compound & space group & case & method & remark & result \\
\hline
SiOCN (amorphous, 11 at% H, model formula Si$_{40}$O$_{40}$N$_{18}$C$_{10}$H$_{14}$) & - & one CO2 molecule, at one cell's bottleneck, in a ring of 11 Si, 1 C, 3 N and 7 O atoms, centred 2.17 Å from the nearest atom of the undisturbed glass, closest contact C to H 2.32 Å & transition-state theory on r²SCAN+rVV10 & not checked against measurements; the glass is a bond-switching model; may hold only below about 10^3 Pa; for the intact gas, which may also react with the glass; uncertain by an order of magnitude or more; a real film may be far more permeable & base-10 logarithm of the gas permeability of that cell in mol/(m·s·Pa) at 25 °C in the dilute limit -15.4 \\
homogeneous gas-phase protolytic reaction between WCl$_{5}$ and CH$_{3}$OH producing W(CH$_{3}$O)Cl$_{4}$ and HCl & - & - & PBE0-D3(BJ)//ωB97X-D3(BJ) & the same calculation in ωB97M-V missed its lab check on transition metals' reaction enthalpies; strong spin-orbit coupling is left out & molar reaction enthalpy Δ$_{r}$H at T = 298 K -38.5 kJ mol⁻¹ \\
Cu$_{2}$O(100) with 5.6 bridging OH/nm² (model of native copper oxide) & - & reaction [C5H7O2]* + MoCl5 → Cl* + [C5H7O2]MoCl4* at a full inhibitor layer of acetylacetone (enol) (bound by Hacac + OH* → C5H7O2* + H2O; 2.8 per nm²), less one molecule per cell,, in-plane cell area 1.43 nm² & rev-vdW-DF2//r²SCAN+rVV10 & not checked against measurements; its electronic state is in doubt; other bonds change too & reaction energy from the separated reactants to the adsorbed products -1.04 eV \\
copper & #225 & He interstitial at the 1/2⟨110⟩ edge dislocation, b = 1/2⟨110⟩, ξ ∥ ⟨112⟩, (111) glide plane, defect repeated periodically every 8.7 Å along the line & DFT (PBEsol) & - & d$_{NN}$(He) in the bulk 1.82 Å; Löwdin partial charge of He in bulk material 0.08 e \\
amorphous InGaZnO$_{4}$ generated with a cooling rate of 3 K/ps & - & Zn atom (bonded to 4 O; 3.10 Å from the defect) at interstitial H (charge +1; as a hydroxyl; nearest metals Zn at 2.5 Å, In at 2.6 Å, Ga at 2.9 Å, Zn at 2.9 Å and Zn at 3.1 Å) & LAK on r²SCAN geometries & such values missed their lab check; a learned potential made the glass; includes a lasting rearrangement of the glass & nuclear quadrupole coupling constant C_Q of ⁶⁷Zn 33.7 MHz \\
amorphous In-Ga-Zn oxide (In:Ga:Zn = 2:1:1) & - & Ga atom (bonded to 4 O; 3.20 Å from the defect) at interstitial H (charge -1; as H on metal; nearest metals In at 1.8 Å, Ga at 2.6 Å, Zn at 2.7 Å, Zn at 2.7 Å and In at 2.7 Å) & LAK on r²SCAN geometries & such values missed their lab check; a learned potential made the glass; usually not the lowest form at this charge; includes a lasting rearrangement of the glass; the sign means little, as η is near 1 & ⁷¹Ga C_Q 15.8 MHz \\
α-cristobalite SiO2(101) with 4.9 single silanols per nm² & - & reaction O-SiMe2(NMe2)* + O3 → O-SiMe2(NMeCH2-OOOH)* (oxidant's insertion; following O-H* + SiMe2(NMe2)2 → O-SiMe2(NMe2)* + HNMe2; the grafted Si is bonded to one O of the surface), 1.63 nm² cell & transition-state theory on r²SCAN+rVV10 & not checked against measurements; a lower path may exist; one determinant describes ozone poorly & log rate (base 10, s⁻¹ per free site) with the gas at 1 Torr as the initial state, at 300 °C 4.7; log rate (base 10, s⁻¹ per free site) with the gas at 1 Torr as the initial state, at 400 °C 4.3 \\
fluorite-type cobalt disilicide & #225 & cobalt-vacancy-assisted migration of cobalt-site tantalum, path: the lowest for long-range travel & DFT (PBEsol) & not checked against measurements & activation barrier for hopping 2.60 eV; pressure derivative of the migration barrier, dE_m/dP 5.2 Å³; minimum ∂E$_{m}$/∂ε$_{biax}$ over orientations, (001) plane, tensile strain positive -221 meV/%; biaxial strain sensitivity of the activation energy for migration, (001) plane, tension positive, signed maximum over orientations 123 meV/%; (∂E$_{m}$/∂ε)_min over orientations, uniaxial stress along [100], tension positive -122 meV/%; max. dE_m/dε over orientations (uniaxial stress ∥ [100], tensile ε > 0) 91 meV/% \\
polar Pca2₁ phase of ZrO$_{2}$ with 9.38 cat.% Al and 9.38 cat.% V & - & cell and ions relaxed to zero stress, single Zr$_{26}$Al$_{3}$V$_{3}$O$_{64}$ SQS cell, single-domain state, 1 along the long axis, 3 along P measured from the fluorite phase & DFT (PBEsol) & not checked against measurements; functionals disagree widely & substrate-clamped piezoelectric response d33,f along c -0.43 pm/V \\
gaseous SnH3(SiMe3) & - & name: trihydrido(trimethylsilyl)tin & CCSD(T)//ωB97X-D3(BJ) & not checked against measurements; the ion is at best metastable & electron affinity (adiabatic) -0.40 eV; VDE (anion) 0.81 eV \\
Ce_Al at the 180° (11$\bar{2}$0) domain wall in wurtzite AlN & - & armchair polarity inversion boundary, +1 charge state, one defect for every 107 Å² of boundary & r²SCAN on r²SCAN+rVV10 geometries & not checked against measurements; uncorrected for its images' field, which can attract the wall & defect binding energy at the domain wall, where positive values favor binding 0.047 eV; abs(E$_{domain}$ 1 − E$_{domain}$ 2) of the defect 0.000 eV \\
extra H atom at an interstitial site near the amorphous HfO$_{2}$/amorphous InGaZn$_{4}$O$_{7}$ interface & - & on the a-InGaZn$_{4}$O$_{7}$ side, 3.9 Å from interface 2, bonds: 1 O at charge +1, 2 Zn at charge -1 & DFT (r2SCAN) & one site in one model; one charge is only metastable; the same calculation in HSE06 missed its lab check & (+1/-1) charge transition level above the VBM of amorphous InGaZn$_{4}$O$_{7}$ 2.56 eV \\
Pca2₁ ZrO$_{2}$ with 6.25% Sc on cation sites and 3.12% F on anion sites & - & stress-free boundary conditions, one quasirandom Zr$_{30}$Sc$_{2}$O$_{62}$F$_{2}$ simulation cell, whole-cell polarization switching that swaps polar and spacer layers & DFT (LDA) & not checked against measurements & energy of the switched state referenced to the as-built state, dopants staying on the same sites 35.6 meV per formula unit; ferroelectric polarization P$_{s}$ along c, half of the total reversal 2P_s 54.2 μC/cm2 \\
H2O adsorbed on bare GaP(110) & - & coverage 0.80 per nm², intact & RPBE-D3//r²SCAN+rVV10 & the same calculation in r2SCAN+rVV10 missed its lab check & energy of adsorption, negative when adsorption is favorable -0.83 eV \\
amorphous HfO$_{2}$ surface bearing 6.7 OH groups per nm² & - & reaction Hf(NMe2)4 → HfC8H24N4(H)* (in which the surface's O-H bond parts, with what it took from the surface in brackets; Hf(NMe2)4 = tetrakis(dimethylamido)hafnium) at a full inhibitor layer of 1,2,4-triazole (bound by triazole + OH* → C2H2N3* + H2O; 4.2 per nm²), lateral cell area 1.19 nm², under 10 Pa of gas & transition-state theory on rev-vdW-DF2//r²SCAN+rVV10 & not checked against measurements; one patch of a glass that a learned potential made; with estimated vibrations & Arrhenius activation energy at 250 °C, relative to the adsorbed state 0.52 eV; common logarithm of the forward reaction rate coefficient (per second, from the adsorbed state) at 250 °C 8.1; log10 of the rate constant of the reverse reaction in s⁻¹ at 250 °C 5.2; log10 of the site-normalised forward rate (s⁻¹) at 250 °C, reverse step neglected 0.6 \\
gallium nitride & - & complex formed by a vacant nitrogen site and a calcium-for-gallium substitution, spin magnetic moments of 1 and 0 μB in charge states +1 and 0, respectively & HISS & this method missed its lab check & (+1/0) CTL above the VBM 1.37 eV; (+1/0) CTL below the CBM 2.69 eV \\